near-interface H interstitial in the m-HfO2(001)/a-SiO2 stack, 1.6 Å into the amorphous SiO2 from interface 1, bonded to 1 O at charge +1, bonded to 1 Si at charge -1 by DFT-r2SCAN (remark: one site in one model; one charge is only metastable; includes a wider rearrangement of the stack; the H stays a proton, with its electrons on the stack's own atoms; the same calculation in HSE06 missed its lab check) => E_t − E_V (+1/0, m-HfO2) 4.59 eV